DFT results

r2SCAN run on Mg₂ZnBN₃ (P6₃/mmc), temp. 300 K finished: lattice thermal conductivity = 32 W/(m K), isotopically pure lattice thermal conductivity = 35 W/(m K), lattice thermal conductivity in 100 nm grains = 18 W/(m K), lattice thermal diffusivity = 13 mm²/s, isochoric heat capacity = 2.39 MJ/(m³ K), heat capacity weighted anharmonic linewidth percent of frequency = 0.56
r2SCAN+U run on MnOF (Imma), at 600 K finished: lattice thermal conductivity = 4.8 W/(m K), isotopically pure lattice thermal conductivity = 4.8 W/(m K), lattice thermal conductivity in 100 nm grains = 4.0 W/(m K), lattice thermal diffusivity = 1.5 mm²/s, isochoric heat capacity = 3.10 MJ/(m³ K), heat capacity weighted anharmonic linewidth percent of frequency = 7.1
r2SCAN+rVV10 run on Au₂Se (P4/nmm), temp. 300 K finished: lattice thermal conductivity (a) = 1.9 W/(m K), lattice thermal conductivity (b) = 1.9 W/(m K), lattice thermal conductivity (c) = 0.60 W/(m K)
r2SCAN run on Mg2MnAl3S8 (R-3m), at 300 K (remark: metallic, and in good metals electrons carry most of the heat; the lattice part leaves out scattering by electrons, so may be too high) finished: lattice thermal conductivity = 6.1 W/(m K), isotopically pure lattice thermal conductivity = 6.1 W/(m K), lattice thermal conductivity in 100 nm grains = 4.0 W/(m K), lattice thermal diffusivity = 3.2 mm²/s, isochoric heat capacity = 1.91 MJ/(m³ K), heat capacity weighted anharmonic linewidth percent of frequency = 2.0
r2SCAN+rVV10 run on wurtzite magnesium telluride, temp. 300 K finished: lattice thermal conductivity (a) = 13 W/(m K), lattice thermal conductivity (b) = 13 W/(m K), lattice thermal conductivity (c) = 15 W/(m K)
r2SCAN run on lithium holmium tetraphosphate (LiHoP₄O₁₂) (C2/c), temp. 600 K finished: lattice thermal conductivity (a) = 1.8 W/(m K), lattice thermal conductivity (b) = 1.7 W/(m K), lattice thermal conductivity (c) = 1.6 W/(m K)
r2SCAN run on LaAlSe₂ (Pm), temp. 600 K finished: lattice thermal conductivity (a) = 2.4 W/(m K), lattice thermal conductivity (b) = 3.2 W/(m K), lattice thermal conductivity (c) = 2.7 W/(m K)
r2SCAN run on Li7TaO6 (R3), at 300 K finished: lattice thermal conductivity = 3.8 W/(m K), isotopically pure lattice thermal conductivity = 3.8 W/(m K), lattice thermal conductivity in 100 nm grains = 2.9 W/(m K), lattice thermal diffusivity = 1.2 mm²/s, isochoric heat capacity = 3.24 MJ/(m³ K), heat capacity weighted anharmonic linewidth percent of frequency = 4.4
r2SCAN+U run on MgFeInO₄ (Imma), temp. 600 K finished: lattice thermal conductivity = 8.7 W/(m K), isotopically pure lattice thermal conductivity = 8.7 W/(m K), lattice thermal conductivity in 100 nm grains = 5.2 W/(m K), lattice thermal diffusivity = 2.6 mm²/s, isochoric heat capacity = 3.34 MJ/(m³ K), heat capacity weighted anharmonic linewidth percent of frequency = 2.7
r2SCAN run on Ti₃O₃N₂ (Cmcm), temp. 300 K finished: lattice thermal conductivity = 10 W/(m K), isotopically pure lattice thermal conductivity = 10 W/(m K), lattice thermal conductivity in 100 nm grains = 6.0 W/(m K), lattice thermal diffusivity = 3.8 mm²/s, isochoric heat capacity = 2.61 MJ/(m³ K), heat capacity weighted anharmonic linewidth percent of frequency = 2.8
r2SCAN+U run on Rb₂Nb₆VCl₁₈ (R3̄), temp. 300 K finished: lattice thermal conductivity = 1.2 W/(m K), isotopically pure lattice thermal conductivity = 1.2 W/(m K), lattice thermal conductivity in 100 nm grains = 0.89 W/(m K), lattice thermal diffusivity = 0.74 mm²/s, isochoric heat capacity = 1.64 MJ/(m³ K), heat capacity weighted anharmonic linewidth percent of frequency = 1.8
r2SCAN run on Mg₄GeSi (P4/mmm), temp. 600 K finished: lattice thermal conductivity = 3.8 W/(m K), isotopically pure lattice thermal conductivity = 3.9 W/(m K), lattice thermal conductivity in 100 nm grains = 3.1 W/(m K), lattice thermal diffusivity = 2.0 mm²/s, isochoric heat capacity = 1.89 MJ/(m³ K), heat capacity weighted anharmonic linewidth percent of frequency = 2.9
r2SCAN+rVV10 run on RaFe₂Se₄ (I4/m), temp. 300 K finished: lattice thermal conductivity = 1.3 W/(m K), isotopically pure lattice thermal conductivity = 1.4 W/(m K), lattice thermal conductivity in 100 nm grains = 1.1 W/(m K), lattice thermal diffusivity = 0.88 mm²/s, isochoric heat capacity = 1.51 MJ/(m³ K), heat capacity weighted anharmonic linewidth percent of frequency = 3.1
r2SCAN run on L10 MnPd (P4/mmm), at 600 K (remark: metallic, and in good metals electrons carry most of the heat; by PBEsol, their part is 61 W/(m K) at 300 K; the lattice part leaves out scattering by electrons, so may be too high) finished: lattice thermal conductivity (a) = 6.2 W/(m K), lattice thermal conductivity (b) = 6.2 W/(m K), lattice thermal conductivity (c) = 5.5 W/(m K)
r2SCAN+rVV10 run on MgZnSe₂ (Pmn2₁), temp. 600 K finished: lattice thermal conductivity (a) = 6.0 W/(m K), lattice thermal conductivity (b) = 5.3 W/(m K), lattice thermal conductivity (c) = 5.5 W/(m K)
r2SCAN run on MgTeO₄ (P2/c), temp. 300 K finished: lattice thermal conductivity (a) = 12 W/(m K), lattice thermal conductivity (b) = 10 W/(m K), lattice thermal conductivity (c) = 16 W/(m K)